First-principles data

Crystal  System  Functional  Remark  Bader charge of the reacting Hf atom at the transition state [e]
amorphous HfO$_2$ with 6.7×10¹⁴ OH/cm²  reaction O-H* + HfCp(OMe)3 → O-Hf(C5H5)(OMe)2* + MeOH (HfCp(OMe)3 = (cyclopentadienyl)trimethoxohafnium), simulation cell cross-section 1.19 nm²  r²SCAN+rVV10  one patch of a glass that a learned potential made  2.61